First-principles data

Crystal; System; Theory; Remark; Result
reaction acac* → CH3CCHC(CH3)O* + O* on Si-terminated CoSi2(111); acac: acetylacetonate; rev-vdW-DF2; not checked against measurements; reaction energy relative to isolated adsorbed species, without coadsorbate interactions -0.12 eV
AlH(N(CH3)3)* dissociation to Al(N(CH3)3)* and H* on the Ir(111) surface; -; RPBE//rev-vdW-DF2; "this method puts whole depositions too far uphill; a bond is so stretched that an adsorbate may be little more than its pieces"; reaction energy relative to isolated adsorbed species, without coadsorbate interactions -0.01 eV
*CHNH → *HCN + *H on the Al/Sc-terminated Al3Sc(111) facet; -; rev-vdW-DF2; not checked against measurements; reaction energy relative to isolated adsorbed species, without coadsorbate interactions 0.17 eV
Mo(110) with 0.9 Cl per nm² on its terrace; etch step *MoOCl2 + *Cl → MoOCl3(g) (the Mo is an adatom, and takes Cl from the terrace), 1.12 nm² cell; rev-vdW-DF2//r2SCAN+rVV10; "not checked against measurements; the open-shell product is less sure"; ΔE_rxn (to separated products) 5.77 eV
amorphous Al2O3 with 7.2 OH per nm²; "reaction [C6H5O]* + MoCl5 → Cl* + [C6H5O]MoCl4 at a full inhibitor layer of phenol (bound by phenol + OH* → C6H5O* + H2O; 3.6 per nm²), less one molecule per cell,, 1.11 nm² cell"; HSE06-D3(BJ)//r2SCAN+rVV10; "not checked against measurements; one patch of a glass that a learned potential made; the separated products may be too high; the slab has a lower form"; reaction energy to the fully separated products, referenced to the separated reactants 0.24 eV
clean (100) surface of TiN; "reaction Mo(PhEt)2 → C16H19Mo* + H* (by C-H scission, with the H going to the surface's N; Mo(PhEt)2 = bis(ethylbenzene)molybdenum), supercell area of 1.16 nm²"; RPBE//r2SCAN+rVV10; "not checked against measurements; a structure isn't fully relaxed"; reaction energy before product desorption, relative to the separated reactants 1.82 eV
Si27C18O45H54 supercell representing low-k OSG (SiCOH) with 2 terminal methyls per 3 Si; reaction Si-CH3 + HBr → Si-Br + CH4 of one molecule with one Si-CH3 bond, lowest value found among bonds of this type; r2SCAN+rVV10; "this method missed its lab check on reaction energies; the glass is a bond-switching model"; reaction energy (relative to the gas-phase molecule and pristine glass, by-product in the gas phase, negative if exothermic) -1.10 eV
(CH3)2NNH2* decomposition to CH3N(CH2)NH2* + H* over Mo/N-terminated β-Mo2N(001); -; RPBE//rev-vdW-DF2; not checked against measurements; reaction energy relative to isolated adsorbed species, without coadsorbate interactions -0.30 eV
amorphous SiO2 surface with an OH density of 4.1 nm⁻²; "reaction O-H* + HfCp(NMe2)3 → O-Hf(C5H5)(NMe2)2* + HNMe2 (HfCp(NMe2)3 = (cyclopentadienyl)tris(dimethylamido)hafnium) at a full inhibitor layer of bis(dimethylamino)dimethylsilane (bound by SiMe2(NMe2)2 + H* → SiC4H12N* + C2H7N; 2.1 per nm²), supercell area of 1.45 nm²"; rev-vdW-DF2//r2SCAN+rVV10; "not checked against measurements; includes a rearrangement of the surface; one patch of a glass that a learned potential made; the slab has a lower form"; "reaction energy before product desorption, relative to the separated reactants -0.58 eV; reaction energy to the fully separated products, referenced to the separated reactants -0.31 eV"
bare Pt(111); "reaction Hf(NMe2)4 → C8H23HfN4* + H* (by C-H scission; Hf(NMe2)4 = tetrakis(dimethylamido)hafnium) at a full inhibitor layer of bis(dimethylamino)dimethylsilane (bound by SiMe2(NMe2)2 → SiC6H17N2* + ½ H2; 1.2 per nm²), 1.67 nm² cell"; optB88-vdW//r2SCAN+rVV10; "not checked against measurements; other bonds change too"; reaction energy before product desorption, relative to the separated reactants -1.33 eV
reaction Ni(EtCp)2* → Ni(cyclo[C(CHCH3)CHCHCHCH])(EtCp)* + H* on Ni-terminated δ-Ni2Si(100) (axes b < a < c); -; r2SCAN+rVV10//rev-vdW-DF2; this method puts whole depositions too far uphill; reaction energy relative to isolated adsorbed species, without coadsorbate interactions -2.62 eV
O-transfer step from adsorbed CCHCHCHCO to the Rh(111) surface, CCHCHCHCO* → CCHCHCHC* + O*; -; RPBE//rev-vdW-DF2; not checked against measurements; reaction energy relative to isolated adsorbed species, without coadsorbate interactions -0.29 eV
CH3CHC(O)CHC* + O* → CH2CHC(O)CHC* + OH* on Ru(0001); -; RPBE//rev-vdW-DF2; not checked against measurements; reaction energy relative to isolated adsorbed species, without coadsorbate interactions 0.42 eV
H-transfer step from adsorbed CH3CH2CH2 to the Cu(111) surface, CH3CH2CH2* → CH3CHCH2* + H*; -; optB88-vdW//rev-vdW-DF2; not checked against measurements; reaction energy relative to isolated adsorbed species, without coadsorbate interactions 0.02 eV
EtCp–SiCl2 bond scission in adsorbed cyclo[C(CH2CH3)(SiCl2)CHCHCHCH] on Ni/Si-terminated NiSi(111) (both fragments adsorbed); -; rev-vdW-DF2; not checked against measurements; reaction energy relative to isolated adsorbed species, without coadsorbate interactions -0.60 eV
pristine W(110); "reaction SiMe2(C2H4CF3)(NMe2) → C7H15F3NSi* + H* (by C-H scission; SiMe2(C2H4CF3)(NMe2) = (dimethylamino)dimethyl(3,3,3-trifluoropropyl)silane), supercell area of 1.13 nm²"; r2SCAN+rVV10; not checked against measurements; ΔE_rxn (separated reactants → adsorbed products, surface annealed) -2.58 eV
the reaction AlHF2* → AlHF* + F* on Al/Ni-terminated NiAl(110); -; r2SCAN+rVV10//rev-vdW-DF2; this method puts whole depositions too far uphill; reaction energy relative to isolated adsorbed species, without coadsorbate interactions 1.00 eV
hydroxylated HfO2 (monoclinic) (-111), 2.3 terminal + 2.3 bridging OH/nm^2; "reaction O-Hf(NMe2)3* + O → O-Hf(NMe2)2(NMeCH2)* + OH (hydrogen abstraction by a radical; following O-H* + Hf(NMe2)4 → O-Hf(NMe2)3* + HNMe2; the grafted Hf is bonded to two O of the surface), surface supercell of 1.31 nm²"; RPBE//r2SCAN+rVV10; not checked against measurements; "reaction energy with both reactants and products at infinite separation -0.81 eV; reaction energy at the most stable site found, from separated reactants to separated products -1.01 eV"
CH3NC* dissociation into CH3N* and C* on the Al-terminated RuAl(100) surface; -; optB88-vdW//rev-vdW-DF2; not checked against measurements; reaction energy relative to isolated adsorbed species, without coadsorbate interactions 0.40 eV
a-Si3N4 slab terminated by NH2 (4.3 nm⁻²) and NH (4.3 nm⁻²); "reaction [C4H8O]* + Mo(CO)6 → [C4H8O]Mo(CO)5* + CO at a full inhibitor layer of butanal (bound by butanal → C4H8O*; 0.9 per nm²), supercell area of 1.16 nm²"; HSE06-D3(BJ)//r2SCAN+rVV10; "not checked against measurements; its edge-sharing tetrahedra may be unusually reactive; one patch of a glass that a learned potential made; the separated products may be too high; the slab has a lower form"; reaction energy to the fully separated products, referenced to the separated reactants 1.55 eV
AlFI(ads) → AlI(ads) + F(ads) on Al-terminated γ-TiAl(110); -; optB88-vdW//rev-vdW-DF2; this method puts whole depositions too far uphill; reaction energy relative to isolated adsorbed species, without coadsorbate interactions 0.35 eV
otherwise clean Ge(001)-2×1 in which the first atom's dimer partner is one Sb atom; reaction Cl* + H* → HCl(g) (recombinative desorption) at neighbouring atoms of two dimers in one row (Ge-Cl and Ge-H), surface supercell of 2.56 nm²; RPBE//r2SCAN+rVV10; not checked against measurements; reaction energy with products at infinite separation 1.39 eV
reaction RhCp(CO)2* + H* → Rh(CO)2* + CpH* on Al/Rh-terminated RhAl(110); -; r2SCAN+rVV10//rev-vdW-DF2; this method puts whole depositions too far uphill; reaction energy relative to isolated adsorbed species, without coadsorbate interactions -0.45 eV
SiClOH* → SiOH* + Cl* on the Si-terminated tetragonal MoSi2(112) surface; -; optB88-vdW//rev-vdW-DF2; "not checked against measurements; the surface itself rearranges"; reaction energy relative to isolated adsorbed species, without coadsorbate interactions -0.11 eV